DFT results

Compound  Symmetry  Theory  Re ε_r at 633 nm wavelength  ε″(633 nm)
Y-Ag-Au compound Y5AgAu4  P4/mmm  r²SCAN  -3.6  5.3